According to r2SCAN meta-GGA, Ti10AlSb5 (I422) has a resistivity–mean free path product along the worst axis of 32.8 ×10⁻¹⁶ Ω m² and a current spin polarisation P of 7 %. At the r2SCAN meta-GGA level, La2 Ni2 Ru1 (C2/c) shows an average La Bader charge of 1.18 e, an average Ni Bader charge of -0.66 e and an average Ru Bader charge of -1.04 e.